Crystal & Symmetry & System & Functional & Result \\
\hline
TiN & P63/mmc, hexagonal & - & GGA-PBE & near-Fermi-level density of states (DOS, window half-width ≈ 0.4 eV) 0.387 states/eV per atom \\
hexagonal close-packed Ti & - & - & SCAN & near-Fermi-level density of states (DOS, window half-width ≈ 0.4 eV) 1.041 states/eV per atom \\
Ga4PAsBi2 & Cm & - & GGA-PBEsol & near-Fermi-level density of states (DOS, window half-width ≈ 0.4 eV) 0.144 states/eV per atom \\
V3Mn3SnPb & P3m1, trigonal & SL with (m, n) = (2, 2) & GGA-PBEsol & near-Fermi-level density of states (DOS, window half-width ≈ 0.4 eV) 0.871 states/eV per atom; degree of spin polarisation around EF 17.84 %; maximum local spin moment 1.372 Bohr magnetons \\
rock salt AlAs & - & - & LDA & near-Fermi-level density of states (DOS, window half-width ≈ 0.4 eV) 0.364 states/eV per atom \\
HfTiCN & C2/m & 1 + 1 superlattice & WC & near-Fermi-level density of states (DOS, window half-width ≈ 0.4 eV) 0.304 states/eV per atom \\
FePtNi2 & Pmm2, orthorhombic & - & GGA-PBEsol & near-Fermi-level density of states (DOS, window half-width ≈ 0.4 eV) 0.964 states/eV per atom; degree of spin polarisation around EF -52.53 %; maximum local spin moment 2.977 Bohr magnetons \\
Ta2SnSiC4 & P3m1, trigonal & SL with (m, n) = (3, 3) & GGA-PBE & near-Fermi-level density of states (DOS, window half-width ≈ 0.4 eV) 0.319 states/eV per atom \\
In & P63/mmc & - & GGA-PBE & near-Fermi-level density of states (DOS, window half-width ≈ 0.4 eV) 0.473 states/eV per atom \\
Fe2CoNi2 & Cm, monoclinic & - & GGA-PBE & near-Fermi-level density of states (DOS, window half-width ≈ 0.4 eV) 1.043 states/eV per atom; degree of spin polarisation around EF -57.49 %; maximum local spin moment 2.643 Bohr magnetons \\
Mg2AuAgZnCd & P3m1 & 2 + 2 superlattice & GGA-PBE & near-Fermi-level density of states (DOS, window half-width ≈ 0.4 eV) 0.273 states/eV per atom \\
Cd2MnNiS4 & P3m1, trigonal & SL with (m, n) = (2, 2) & LDA & near-Fermi-level density of states (DOS, window half-width ≈ 0.4 eV) 0.553 states/eV per atom; degree of spin polarisation around EF -17.15 %; maximum local spin moment 4.345 Bohr magnetons \\